DFT results

The (001) surface of calcium metavanadate (C2/c) (5.6 Å film) was studied in r2SCAN meta-GGA, where its γ_surf equals 0.50 J m-2.
Within GGA-PBEsol, Hf₆Fe₅Co (Immm) is found to have a V/N of 14.9 Å³ per atom.